Calculated properties

β-Si3N4(0001) (6.0 NH2/nm², 6.0 NH/nm²), N atom (in C6H18N3Si; bonded to 2 C and Si; one of 3 alike) of the adsorbed product of the step N-H* + SiH(NMe2)3 → N-Si(NMe2)3* + H2, θ = 0.67 nm⁻²; r²SCAN+rVV10 (remark: the product may have lower forms); bond length N-C 1.45 Å; bond length N-Si 1.73 Å; height above the adsorbate-free surface's top heavy atom 2.6 Å
clean (110)-oriented GaAs surface, N atom (bonded to 2 C and Zr; one of 2 alike) of intact adsorbed ZrCp(NMe2)3, θ = 0.74 nm⁻²; r²SCAN+rVV10; bond length N-C 1.45 Å; bond length N-Zr 2.08 Å; height above the adsorbate-free surface's top heavy atom 4.7 Å
clean (100)-oriented TiN surface, N atom (bonded to 2 C and Hf, and to Ti of the surface; one of 3 alike) of intact adsorbed Hf(NEtMe)4, θ = 0.56 nm⁻²; r²SCAN+rVV10; bond length N-C 1.47 Å; bond length N-Hf 2.20 Å; bond length N-Ti (to the surface) 2.38 Å; height above the adsorbate-free surface's top heavy atom 2.3 Å
hydroxylated α-cristobalite SiO2(101) (single silanols, 4.9 OH/nm²), N atom (in a molecule with no bond to the surface; bonded to C and Mo; one of 2 alike) of intact adsorbed Mo(NtBu)2(NMe2)2, θ = 0.61 nm⁻²; r²SCAN+rVV10; bond length N-C 1.44 Å; bond length N-Mo 1.74 Å; height above the adsorbate-free surface's top heavy atom 4.5 Å
adsorbate-free Ru(0001), N atom (bonded to 2 C and Zr) of intact adsorbed Zr(NEtMe)4, θ = 0.63 nm⁻²; r²SCAN+rVV10; bond length N-C 1.45 Å; bond length N-Zr 2.11 Å; height above the adsorbate-free surface's top heavy atom 4.6 Å